- trigonal SrCaAu2Ga2 [P-3m1]: r2SCAN formation energy -0.7 eV/atom
- trigonal La3Rh2 [P-3m1]: r2SCAN formation energy -0.7 eV/atom
- monoclinic Pd8Au3 [C2/m]: r2SCAN formation energy -0.1 eV/atom
- hexagonal TiPdSb [P-62m]: r2SCAN formation energy -0.6 eV/atom
- monoclinic Hf4Ta2Zn3C3 [C2/c]: r2SCAN formation energy -0.6 eV/atom
- B2 UAs: r2SCAN formation energy -0.9 eV/atom; vs experiment: UAs (Fm-3m): formation enthalpy = -234.3 kJ/mol (298 K)
- monoclinic CsSi(P2O7)F [P2_1]: r2SCAN formation energy -2.6 eV/atom
- monoclinic Ni2Sb3As [Pm]: r2SCAN formation energy -0.2 eV/atom